First-principles data

compound	case	method	remark	log10 of the rate constant of crossing the barrier in s⁻¹ (from the adsorbed state, 800 °C)	log10 of the rate constant of crossing the barrier in s⁻¹ (from the adsorbed state, 1000 °C)
stepped Si(001)-2x1:H surface, SB steps, rebonded edge structure	reaction SiHCl3(g) + H* → SiHCl2* + HCl(g) (exchange with a surface group; the two bonds swap partners) at a surface Si atom that is rebonded to a step, in-plane supercell area 4.73 nm²	transition-state theory on ωB97M-V//r2SCAN+rVV10 with a CCSD(T) cluster correction	not checked against measurements	3.1	4.7